Computed values

Within DFT-HSE06, monoclinic VNi5 (space group C2/m) (+1.5% uniaxial strain along [001], other dimensions held) is found to have a N(E) within ~0.2 eV of EF of 0.522 states/eV per atom, a strain energy per atom of 2.470 meV/atom and a uniaxial tensile stress (negative in compression) of 4.933 GPa.

cubic Nb3In (space group Pm-3n) (-0.5% biaxial strain in the (110) plane) was studied in LDA (VWN), where its N(E) within ~0.2 eV of EF equals 1.575 states/eV per atom.

Within DFT-r2SCAN, trigonal Na3In3SeS5 (space group P31m) is found to have a ρ of 4.171 g/cm^3, a ⟨dNN⟩ of 2.702 Å, a lattice constant a of 6.633 Å, a c-axis length of 6.821 Å, an average distance between Se and its 6 nearest neighbours of 2.847 Å and an average distance between S and its 6 nearest neighbours of 2.788 Å.

Within MACE-MPA-0 (machine-learned potential), Ti3MoSi2 (space group Fmm2) (+2% uniaxial strain along [010], other dimensions held) is found to have a strain energy per atom of 5.467 meV/atom and a uniaxial tensile stress (negative in compression) of 5.723 GPa.

Within DFT-PBEsol, CsYSeTe (space group R3m) (on the lattice of CsAcSeTe) is found to have a static dielectric constant of 20.0.

tetragonal silver gallium telluride (space group I-42d) (-1.5% uniaxial strain along [110]) was studied in AM05, where its calculated band gap equals 0.33 eV. In the lab, unstrained AgGaTe2 (chalcopyrite, I-42d) shows a band gap of 1.32 eV (direct).

Within DFT-PBEsol, triclinic Au2Al2SeS3 (space group P1) (remark: doubtful) is found to have a static dielectric constant of 13.6.

CsKFeGeTe4 (space group I222) was studied in DFT-PBEsol, where its enthalpy of formation equals -0.40 eV/atom.

tetragonal AuO (space group P42/mmc) was studied in DFT-r2SCAN, where its ρ equals 11.71 g/cm^3, its ⟨dNN⟩ equals 2.147 Å, its lattice constant a equals 3.362 Å, its c-axis length equals 5.346 Å and its ⟨d⟩ from the Au site to its 4 NNs equals 2.147 Å.

Within PET-OMat-S (machine-learned potential), monoclinic CdZn3Se4 (space group Pm) is found to have an enthalpy of formation of -0.67 eV/atom.

tetragonal Li4NI (space group P4/nmm) was studied in DFT (LDA) (remark: doubtful: the gap is so narrow that the bands may be inverted), where its orientationally averaged effective hole mass (harmonic average) equals 0.889 m0.

Within SG4, rhombohedral KTlI2 (space group R3m) (+4.5% uniaxial strain along [11-20], other dimensions held) (remark: without LO-TO splitting) is found to have a highest Γ-point phonon frequency of 97 cm-1.